{"formula": "hexagonal iron germanide", "sg": "P6/mmm, #191", "case": "(10-10) slab, 14.3 Å film", "xc": "DFT-PBE", "work function [eV]": 4.4}
{"formula": "SnGe", "sg": "C2/m, #12", "case": "(100) slab, 16.1 Å film", "xc": "DFT-PBE", "work function [eV]": 4.2}
{"formula": "LaScSi", "sg": "I4/mmm, #139", "case": "(100) slab, 4.3 Å film", "xc": "DFT-PBE", "work function [eV]": 2.8}
{"formula": "TiAuAg2", "sg": "P4/mmm", "case": "(110) surface, 4.8 Å film", "xc": "DFT-PBE", "work function [eV]": 4.0}
{"formula": "Pb₅S₃Se₂", "sg": "R-3m, #166", "case": "(11-20) slab, 6.3 Å film", "xc": "DFT (r2SCAN)", "work function [eV]": 4.3}
{"formula": "hcp Ru", "sg": "P63/mmc", "case": "(11-20) surface, 9.5 Å film", "xc": "DFT (LDA)", "work function [eV]": 4.8, "experiment": "Ru (P63/mmc): work function = 4.8 eV (approximate)"}
{"formula": "CaAlSi", "case": "(11-20)-oriented film, about 10 Å thick (on the ordered crystal's own axes), with Ba for the outermost Ca", "xc": "DFT-PBEsol", "work function [eV]": 3.2}
{"formula": "WAs", "sg": "P6₃mc, #186", "case": "(10-10) slab, 7.9 Å film", "xc": "r2SCAN+rVV10", "work function [eV]": 4.5}
{"formula": "SnSi₂", "sg": "I4/mmm, #139", "case": "(110) slab, 7.1 Å film", "xc": "DFT-PBEsol", "work function [eV]": 3.9}
{"formula": "Hf₂TiC₃", "sg": "P-3m1, #164", "case": "(10-10) slab, 11.1 Å film", "xc": "DFT (r2SCAN)", "work function [eV]": 3.6}
{"formula": "BiSb (bismuth antimonide)", "sg": "P2/c, #13", "case": "(001) slab, 6.4 Å film", "xc": "DFT-PBEsol", "work function [eV]": 3.8}
{"formula": "CoNiSi₄", "sg": "C2/m, #12", "case": "(100) slab, 18.6 Å film", "xc": "optB88-vdW", "work function [eV]": 5.0}